Computed values

- amorphous Ge26Te40Se34: r2SCAN+rVV10 (remark: a learned potential made the glass) density d 4.84 g/cm^3
- non-crystalline Si–Ca–O–N (27.1 at.% Si, 12.8 at.% Ca, 46.3 at.% O and 13.8 at.% N): r2SCAN+rVV10 (remark: a learned potential made the glass) density d 2.74 g/cm^3
- non-crystalline Si–Te–O (25.3 at.% Si, 8 at.% Te and 66.7 at.% O): r2SCAN+rVV10 (remark: a learned potential made the glass) volumetric mass density 3.076 g/cm^3, Young's modulus of elasticity 54.636 GPa, average cation CN 3.960, average bond length d_avg 1.699 Å, ΔE_form -2.503 eV per atom
- non-crystalline Si–Ti–Al–O (21.7 at.% Si, 8.5 at.% Ti, 3.7 at.% Al and 66 at.% O): r2SCAN+rVV10 (remark: a learned potential made the glass) volumetric mass density 2.483 g/cm^3, Young's modulus of elasticity 67.294 GPa, average cation CN 4.174, average bond length d_avg 1.695 Å, ΔE_form -3.042 eV per atom
- non-crystalline In–Zn–W–O (23.4 at.% In, 9.2 at.% Zn, 5.8 at.% W and 61.6 at.% O): r2SCAN+rVV10 (remark: a learned potential made the glass) density d 6.82 g/cm^3
- non-crystalline Ga–Zn–Ge–O (19.2 at.% Ga, 15.9 at.% Zn, 6.7 at.% Ge and 58.2 at.% O): r2SCAN+rVV10 (remark: a learned potential made the glass) volumetric mass density 5.191 g/cm^3, Young's modulus of elasticity 86.951 GPa, average cation CN 4.441, average bond length d_avg 1.910 Å, ΔE_form -1.818 eV per atom
- non-crystalline Si–Ca–B–O (24.1 at.% Si, 9.3 at.% Ca, 3.7 at.% B and 63 at.% O): r2SCAN+rVV10 (remark: a learned potential made the glass) volumetric mass density 2.545 g/cm^3, Young's modulus of elasticity 66.608 GPa, average cation CN 4.417, average bond length d_avg 1.872 Å, ΔE_form -3.030 eV per atom
- amorphous As50Sn15Sb5Te30: r2SCAN+rVV10 (remark: a learned potential made the glass) density d 5.57 g/cm^3